Calculated properties

Calculations on cubic gallium phosphide (110) on orthorhombic ScAlN2(110) [wurtzite (10-10)] with r²SCAN+rVV10 with HSE06 band edges yield a VBO (film − the substrate) of 1.45 eV and a CBO (film − the substrate) of -0.55 eV.